Calculated properties

Ti migration by the vacancy mechanism in Ni2Al3 (space group P-3m1) (on Al's site, paired with a vacancy of Al) was studied in r2SCAN (remark: this method missed its lab check; an upper bound), where its Q at fixed vacancy concentration equals 0.70 eV.